Calculated properties

[rSCAN] rock-salt strontium monotelluride, +1.2% [001] uniaxial strain: ΔE vs. the undeformed cell = 1.157 meV per atom, uniaxial stress (tension positive) = 0.883 GPa
[MACE-MPA-0 (machine-learned potential)] manganese(II) selenide (space group #194), +1.5% (10-10) biaxial strain: ΔE vs. the undeformed cell = 2.639 meV per atom, mean in-plane stress σ∥ (positive = tensile) = 1.391 GPa
[PBE+D3(BJ)] SnGeSeTe, nanosheet, uniaxially strained in-plane by +1.6%, normal to a shortest lattice vector: ΔE vs. the undeformed cell = 0.544 meV per atom, 2D uniaxial stress σ (positive in tension) = 0.212 N/m
[PBEsol+D3(BJ)] rutile GeO2 (space group P42/mnm), -2% uniaxial strain along [100]: ΔE vs. the undeformed cell = 2.014 meV per atom, uniaxial stress (tension positive) = -3.542 GPa
[MACE-MPA-0 (machine-learned potential)] Li2TaNbO6 (space group R-3), +2% uniaxial strain along [11-20]: ΔE vs. the undeformed cell = 2.973 meV per atom, uniaxial stress (tension positive) = 4.322 GPa
[PET-MAD-S 1.6+D3(BJ) (machine-learned potential)] Sb2Se2Te (space group #160), +2% (0001) biaxial strain: ΔE vs. the undeformed cell = 5.076 meV per atom, mean in-plane stress σ∥ (positive = tensile) = 1.399 GPa
[PBEsol] Nb5Ti3N8 (space group #10), -3% [010] uniaxial strain, lateral dimensions fixed: ΔE vs. the undeformed cell = 15.91 meV per atom, uniaxial stress (tension positive) = -17.08 GPa
[PET-OMAD-S+D3(BJ) (machine-learned potential)] WMoSe4 (space group #164), +3% (0001) biaxial strain: ΔE vs. the undeformed cell = 24.59 meV per atom, mean in-plane stress σ∥ (positive = tensile) = 6.679 GPa